Computed values

Q: What does HSE06 (partly with r2SCAN force constants) + T-matrix and Boltzmann transport give for Sn incorporated on the Zn sublattice in ZnInGaO4 (R3m) (ordered model, q = +2, n_def = 1×10²⁰ cm⁻³, without phonon-carrier scattering) (remark: the same calculation in r2SCAN missed its lab check on dopants that give free carriers; the real, disordered material conducts heat much less well)?
A: The average phonon-defect relaxation rate 1/τ at 1.5 THz, mass mismatch only is 0.45 ns⁻¹.